Simulation summary

* B$_{2}$NP in P3m1: DFT-PBE (remark: without LO-TO splitting) highest optical phonon frequency at Γ 954 cm⁻¹